First-principles data

crystal, space group, functional, m_orb(V) for M ∥ c [μB], m_orb(V) for M ∥ b [μB]
VFe14Zn, "Cmmm, #65", r2SCAN + spin-orbit coupling, -0.025, -0.025